| Formula | Space group | Case | Method | Remark | κ_L (300 K, defect mass perturbation only) [W/m·K] |
|---|---|---|---|---|---|
| 3C-SiC | F-43m | Zn on C's site, charge +1, 3 unpaired electrons, no free-carrier scattering, 1e20 defects/cm³ | HSE06 (partly with r2SCAN force constants) + T-matrix and Boltzmann transport | the same calculation in r2SCAN missed its lab check on dopants that give free carriers; leaves out scattering by the defect's spin or reorientation; may not be converged in the phonon mesh; from a small supercell, whose images affect the defect strongly | 260 |